- CaMgO10Ti4 (Amm2), -0.5% uniaxial strain parallel to [001]: GGA-PBEsol harmonic mean of the directional hole effective masses 2.261 m_0, strain energy per atom 0.106 meV atom⁻¹, tension-positive uniaxial stress -0.491 GPa
- Al7N2P5 (I-4m2): SG4 harmonic mean of the directional hole effective masses 0.372 m_0
- C5H8BrIN2OTe (P-1): PBEsol+D3(BJ) (remark: doubtful) harmonic mean of the directional hole effective masses 3.425 m_0
- cubic perovskite Cl3KMn, biaxial ε_∥ = -3%, (111) plane: GGA-PBEsol (remark: doubtful) harmonic mean of the directional hole effective masses 0.924 m_0